Computed values

Compound, Symmetry, Case, Theory, Remark, Result
HfTe2, P-3m1, at 4 GPa, PBE+D3(BJ), -, "average DOS within approximately ±0.2 eV of the Fermi level 0.319 states/eV per atom; average vF 6.171 10⁵ m/s; free-carrier plasma energy averaged over all directions 3.752 eV; ħω_p,ab 4.246 eV; ωp ∥ c 2.482 eV; mean ρ0 × λ over crystal directions 23.43 10⁻¹⁶ Ω m²"
AgNiCu2, R3m, -, r2SCAN meta-GGA, -, average DOS within approximately ±0.2 eV of the Fermi level 0.513 states/eV per atom; average vF 5.666 10⁵ m/s
Pd2Ag3LiH4, Amm2, +2% [100] uniaxial strain, DFT (PBE), -, average DOS within approximately ±0.2 eV of the Fermi level 0.130 states/eV per atom; strain energy per atom 0.709 meV atom⁻¹; uniaxial stress (tension positive) 1.112 GPa
SmO, F-43m, pressurized to 12 GPa, r2SCAN meta-GGA, -, average DOS within approximately ±0.2 eV of the Fermi level 2.400 states/eV per atom; average vF 0.511 10⁵ m/s; electron spin polarization in an energy window around EF 98.95 %; maximum spin magnetic moment on a single atom 5.382 μ_B
FeSe, P4/nmm, -1% biaxial strain in the (001) plane, rev-vdW-DF2, doubtful, average DOS within approximately ±0.2 eV of the Fermi level 0.775 states/eV per atom; average vF 2.451 10⁵ m/s; strain energy per atom 1.868 meV atom⁻¹; mean in-plane stress σ∥ (positive = tensile) -1.530 GPa
hcp Hf, P63/mmc, -, WC, -, average DOS within approximately ±0.2 eV of the Fermi level 0.820 states/eV per atom
SnAlPtMn, F-43m, -, DFT (PBEsol), -, average DOS within approximately ±0.2 eV of the Fermi level 0.554 states/eV per atom; average vF 3.069 10⁵ m/s; electron spin polarization in an energy window around EF -27.56 %; maximum spin magnetic moment on a single atom 3.621 μ_B
Ni3GaN, Pm-3m, on the lattice of Mn3GaN, AM05, -, average DOS within approximately ±0.2 eV of the Fermi level 0.384 states/eV per atom; maximum spin magnetic moment on a single atom 0.000 μ_B
Ga4Sb3As, P-43m, -2% uniaxial strain along [001], DFT-LDA, -, average DOS within approximately ±0.2 eV of the Fermi level 0.022 states/eV per atom; strain energy per atom 2.116 meV atom⁻¹; uniaxial stress (tension positive) -1.282 GPa
Al2CuRh, P4/mmm, -, DFT (PBEsol), -, average DOS within approximately ±0.2 eV of the Fermi level 0.298 states/eV per atom; average vF 7.092 10⁵ m/s
Ta5W, P2/m, -, DFT (PBEsol), -, average DOS within approximately ±0.2 eV of the Fermi level 1.063 states/eV per atom
antiperovskite InLa3N, Pm-3m, +2.4% (001) biaxial strain, WC, -, average DOS within approximately ±0.2 eV of the Fermi level 0.530 states/eV per atom
NbMoCN, Pm, lattice parameters set to TaNbCN values, r2SCAN meta-GGA, -, average DOS within approximately ±0.2 eV of the Fermi level 0.455 states/eV per atom
Cu6MoZr, Pmm2, -, LAK, -, average DOS within approximately ±0.2 eV of the Fermi level 0.365 states/eV per atom
NiPdPt2Si4, Pm, -, DFT (PBE), -, average DOS within approximately ±0.2 eV of the Fermi level 0.258 states/eV per atom
Co6Cu, R-3m, +2% biaxial strain in the (0001) plane, DFT-LDA, -, average DOS within approximately ±0.2 eV of the Fermi level 1.080 states/eV per atom; electron spin polarization in an energy window around EF -67.22 %; maximum spin magnetic moment on a single atom 1.566 μ_B
TaBiPb2O6, P4/mmm, -, r2SCAN+rVV10, -, average DOS within approximately ±0.2 eV of the Fermi level 0.170 states/eV per atom
NiSi2, Fm-3m, -3% uniaxial strain along [001], DFT-LDA, -, average DOS within approximately ±0.2 eV of the Fermi level 0.290 states/eV per atom; average vF 6.656 10⁵ m/s
TiKSe2, R3m, -, DFT (PBE), -, average DOS within approximately ±0.2 eV of the Fermi level 0.450 states/eV per atom; average vF 2.005 10⁵ m/s; electron spin polarization in an energy window around EF 48.20 %; maximum spin magnetic moment on a single atom 0.739 μ_B
copper dialuminide (CuAl2), I4/mmm, +1.2% (001) biaxial strain, DFT (PBEsol), -, average DOS within approximately ±0.2 eV of the Fermi level 0.360 states/eV per atom; average vF 11.28 10⁵ m/s; strain energy per atom 2.226 meV atom⁻¹; mean in-plane stress σ∥ (positive = tensile) 2.177 GPa
SnGe5Si2, P3m1, -1% uniaxial strain along [0001], DFT (PBEsol), -, average DOS within approximately ±0.2 eV of the Fermi level 0.094 states/eV per atom
B2 CoBe, -, -, r2SCAN meta-GGA, -, average DOS within approximately ±0.2 eV of the Fermi level 0.861 states/eV per atom; average vF 3.562 10⁵ m/s; electron spin polarization in an energy window around EF -74.91 %; maximum spin magnetic moment on a single atom 0.752 μ_B
CuO, P42/mnm, -, r2SCAN meta-GGA, -, average DOS within approximately ±0.2 eV of the Fermi level 0.979 states/eV per atom
Mn2YGe2C, P4/mmm, -, DFT (PBE), -, average DOS within approximately ±0.2 eV of the Fermi level 0.636 states/eV per atom; electron spin polarization in an energy window around EF -21.95 %; maximum spin magnetic moment on a single atom 0.631 μ_B
Co3PtTe4, P2/m, -, DFT-LDA, -, average DOS within approximately ±0.2 eV of the Fermi level 0.915 states/eV per atom; maximum spin magnetic moment on a single atom 0.000 μ_B
LuAu, Pm-3m, on the lattice of MgAu, DFT (PBE), -, average DOS within approximately ±0.2 eV of the Fermi level 0.500 states/eV per atom; average vF 7.116 10⁵ m/s
bcc silver, -, -, WC+SOC, -, average DOS within approximately ±0.2 eV of the Fermi level 0.280 states/eV per atom; average vF 13.74 10⁵ m/s
Ti2SiTe6, C2/m, +2% (001) biaxial strain, PBE+D3(BJ), -, average DOS within approximately ±0.2 eV of the Fermi level 0.464 states/eV per atom; mean in-plane stress σ∥ (positive = tensile) 1.720 GPa
AlCu, Pm-3m, -, DFT (PBE), -, average DOS within approximately ±0.2 eV of the Fermi level 0.341 states/eV per atom; average vF 8.932 10⁵ m/s
ThTc2Si2, I4/mmm, "+1.6% biaxial strain in the (001) plane, other dimensions held", r2SCAN+SOC, -, average DOS within approximately ±0.2 eV of the Fermi level 0.799 states/eV per atom; mean in-plane stress σ∥ (positive = tensile) 5.208 GPa
ordered Sn0.5Ge0.5Te2, P-3m1, -, rVV10, doubtful, average DOS within approximately ±0.2 eV of the Fermi level 0.774 states/eV per atom
InCuFeCr, P4mm, pressurized to 8 GPa, DFT (PBEsol), not the ground state, average DOS within approximately ±0.2 eV of the Fermi level 0.933 states/eV per atom; average vF 1.878 10⁵ m/s; electron spin polarization in an energy window around EF -2.46 %; maximum spin magnetic moment on a single atom 2.462 μ_B